{"compound": "Si(100)-(2×1), with one H on each dimer atom", "system": "band of the C-C stretch of CH bonded to two C and Ru (mixed with the skeletal bend at Ru bonded to five C and three Si; the lower in wavenumber of 2 such; one mode per cell) at the reacting site after the step Si-H* + RuCp2 → Si-Ru(C5H5)* + CpH, 1.2 nm² cell", "method": "rev-vdW-DF2", "remark": "the product may have lower forms", "harmonic wavenumber [cm-1]": 1096}
{"compound": "alpha-quartz SiO2", "space_group": "P3_221", "system": "H in an interstitial position neighboring a Zr-for-Si substitution, charge +1, C1 symmetry, local vibrational mode: the only one, mainly a stretch of O-H", "method": "r2SCAN", "remark": "rough, as the stretch pulls hard on its neighbours", "harmonic wavenumber [cm-1]": 3295, "harmonic wavenumber (D in place of the defect's H) [cm-1]": 2402, "harmonic wavenumber (¹⁸O in place of ¹⁶O at an O 0.99 Å from the defect's H) [cm-1]": 3284}